First-principles data

DFT-PBEsol predicts that Ru3Co3Ni2 [Immm] has a bulk modulus K of 272 GPa.